{"formula": "amorphous InGaZnO4 (cooled at 3 K/ps)", "case": "O atom (bonded to 1 In, 1 Ga and 1 Zn; 3.84 Å from the defect) at interstitial H (charge -1; as a hydroxyl; nearest metals Ga at 2.4 Å, Zn at 2.5 Å, Zn at 2.6 Å, In at 2.7 Å and In at 2.8 Å)", "xc": "DFT-r2SCAN", "remark": "such values missed their lab check; a learned potential made the glass; metals trap two of the electrons, and in HSE06 such forms are almost never as stable as charge +1; includes a lasting rearrangement of the glass", "NQCC C_Q for ¹⁷O [MHz]": 5.78, "EFG asymmetry parameter η": 0.41}
{"formula": "amorphous In-Ga-Zn-O (In:Ga:Zn = 1:3:2)", "case": "O atom (bonded to 1 In and 2 Ga; 3.02 Å from the defect) at interstitial H (charge -1; as H on metal; nearest metals Ga at 1.6 Å, Ga at 2.5 Å, Zn at 2.8 Å, Zn at 2.9 Å and Zn at 3.4 Å)", "xc": "LAK on r2SCAN geometries", "remark": "such values missed their lab check; a learned potential made the glass; usually not the lowest form at this charge; includes a lasting rearrangement of the glass", "NQCC C_Q for ¹⁷O [MHz]": 5.54}
{"formula": "amorphous Ga-Zn oxide (Ga:Zn = 1:5)", "case": "O atom (bonded to 3 Zn; 3.05 Å from the defect) at an O vacancy (charge 0; the missing O was bonded to 4 Zn; nearest metals Zn at 1.5 Å, Zn at 1.7 Å, Zn at 2.0 Å, Zn at 2.1 Å and Zn at 2.8 Å)", "xc": "DFT-r2SCAN", "remark": "such values missed their lab check; a learned potential made the glass", "NQCC C_Q for ¹⁷O [MHz]": 4.89, "EFG asymmetry parameter η": 0.26}
{"formula": "amorphous In-Ga-Zn-O (In:Ga:Zn = 2:1:1)", "case": "O atom (bonded to 1 In and 2 Ga; 2.79 Å from the defect) at an O vacancy (charge +2; the missing O was bonded to 1 In, 1 Ga and 2 Zn; nearest metals Zn at 1.9 Å, Ga at 2.0 Å, In at 2.0 Å, Zn at 2.7 Å and Zn at 3.7 Å)", "xc": "DFT-r2SCAN", "remark": "such values missed their lab check; a learned potential made the glass; includes a lasting rearrangement of the glass", "NQCC C_Q for ¹⁷O [MHz]": 5.16, "EFG asymmetry parameter η": 0.89}
{"formula": "amorphous In-Ga-Zn-O (In:Ga:Zn = 3:1:2)", "case": "O atom (bonded to 2 In, 1 Ga and 1 Zn; to 2 In and 1 Ga without the defect; 3.72 Å from the defect) at interstitial H (charge +1; as a hydroxyl; nearest metals Zn at 2.3 Å, Zn at 2.3 Å, Zn at 2.5 Å, In at 2.6 Å and In at 2.7 Å)", "xc": "DFT-r2SCAN", "remark": "such values missed their lab check; a learned potential made the glass", "NQCC C_Q for ¹⁷O [MHz]": 3.56, "EFG asymmetry parameter η": 0.60}
{"formula": "amorphous In-Zn oxide (In:Zn = 2:1)", "case": "O atom (bonded to 4 In at 2.07 to 2.30 Å), defect-free, quenched sample 1", "xc": "HSE06 on r2SCAN geometries", "remark": "such values missed their lab check; a learned potential made the glass", "NQCC C_Q for ¹⁷O [MHz]": -1.72}
{"formula": "amorphous In-Ga-Zn-O (In:Ga:Zn = 1:2:1)", "case": "O atom (bonded to 1 In and 2 Ga at 1.85 to 2.13 Å), quenched structure 3, no defects", "xc": "LAK on r2SCAN geometries", "remark": "such values missed their lab check; a learned potential made the glass", "NQCC C_Q for ¹⁷O [MHz]": 4.12}
{"formula": "amorphous In-Ga-Zn-O (In:Ga:Zn = 5:1:3)", "case": "O atom (bonded to 2 In, 1 Ga and 1 Zn; 2.91 Å from the defect) at an O vacancy holding two H (charge +2; as one H on metal and a hydroxyl; the missing O was bonded to 2 In and 1 Zn; nearest metals In at 2.0 Å, In at 2.1 Å, Zn at 2.3 Å, In at 3.2 Å and Zn at 3.3 Å)", "xc": "DFT-r2SCAN", "remark": "such values missed their lab check; a learned potential made the glass", "NQCC C_Q for ¹⁷O [MHz]": -1.07, "EFG asymmetry parameter η": 0.48}
{"formula": "amorphous In-Ga-Zn oxide (In:Ga:Zn = 3:2:1)", "case": "O atom (bonded to 4 In at 2.23 to 2.33 Å), defect-free, quenched sample 1", "xc": "r2SCAN with semicore states", "remark": "such values missed their lab check; a learned potential made the glass", "NQCC C_Q for ¹⁷O [MHz]": -1.82}
{"formula": "amorphous In-Ga-Zn-O (In:Ga:Zn = 1:1:2)", "case": "O atom (neighbours Zn at 1.88 Å (which has 3 O), In at 2.12 Å (5 O), In at 2.19 Å (5 O); 2.44 Å from the defect) at an O vacancy (charge +2; the missing O was bonded to 1 In and 3 Zn; nearest metals In at 2.1 Å, Zn at 2.3 Å, Zn at 2.5 Å, Zn at 2.8 Å and Ga at 3.4 Å)", "xc": "DFT-r2SCAN", "remark": "such values missed their lab check; a learned potential made the glass", "NQCC C_Q for ¹⁷O [MHz]": 6.44, "EFG asymmetry parameter η": 0.39}
{"formula": "amorphous In-Ga-Zn-O (In:Ga:Zn = 4:2:3)", "case": "O atom (bonded to 2 In and 2 Zn; 3.98 Å from the defect) at an O vacancy (charge +2; the missing O was bonded to 2 In, 1 Ga and 1 Zn; nearest metals Zn at 2.0 Å, In at 2.2 Å, Ga at 2.3 Å, In at 2.6 Å and Zn at 3.1 Å)", "xc": "HSE06 on r2SCAN geometries", "remark": "such values missed their lab check; a learned potential made the glass", "NQCC C_Q for ¹⁷O [MHz]": -2.81}
{"formula": "am-Ga2O3", "case": "O atom (bonded to 3 Ga; 2.71 Å from the defect) at interstitial H (charge -1; as a hydroxyl; nearest metals Ga at 2.3 Å, Ga at 2.5 Å, Ga at 2.6 Å, Ga at 2.9 Å and Ga at 3.2 Å)", "xc": "DFT-r2SCAN", "remark": "such values missed their lab check; a learned potential made the glass; metals trap two of the electrons, and in HSE06 such forms are almost never as stable as charge +1; includes a lasting rearrangement of the glass", "NQCC C_Q for ¹⁷O [MHz]": 5.81, "EFG asymmetry parameter η": 0.30}
{"formula": "amorphous In-Ga-Zn-O (In:Ga:Zn = 10:1:1)", "case": "O atom (bonded to 2 In and 2 Ga at 1.97 to 2.27 Å), quenched structure 3, no defects", "xc": "LAK on r2SCAN geometries", "remark": "such values missed their lab check; a learned potential made the glass", "NQCC C_Q for ¹⁷O [MHz]": 1.70}
{"formula": "amorphous In-Ga oxide (In:Ga = 1:1)", "case": "O atom (bonded to 3 In and 1 Ga; 3.00 Å from the defect) at an O vacancy (charge 0; the missing O was bonded to 1 In and 2 Ga; nearest metals Ga at 1.6 Å, In at 1.6 Å, Ga at 2.7 Å, Ga at 3.0 Å and In at 3.2 Å)", "xc": "HSE06 on r2SCAN geometries", "remark": "such values missed their lab check; a learned potential made the glass", "NQCC C_Q for ¹⁷O [MHz]": -2.70}
{"formula": "amorphous In-Ga-Zn-O (In:Ga:Zn = 1:4:1)", "case": "O atom (bonded to 3 Ga at 1.85 to 1.92 Å), quenched structure 2, no defects", "xc": "LAK on r2SCAN geometries", "remark": "such values missed their lab check; a learned potential made the glass", "NQCC C_Q for ¹⁷O [MHz]": 3.74}